Formula, Functional, Remark, Doublet energy relative to the quartet state [kJ/mol]
gaseous Ir(NH2)2F4, PW6B95-D3(BJ)//ωB97X-D3(BJ), "the doublet is spin-contaminated, so the true gap may be twice this; strong spin-orbit coupling is left out", 26.3